{"formula": "Hf3InN2", "sg": "P63/mmc", "case": "Fe substituting for In, 1 in 6", "xc": "DFT-r2SCAN", "average DOS within approximately ±0.4 eV of the Fermi level [states/eV per atom]": 0.402, "spin polarization near E_F [%]": 11.34, "M_tot per cell [μ_B]": 2.643, "largest atomic spin magnetic moment [μ_B]": 3.146}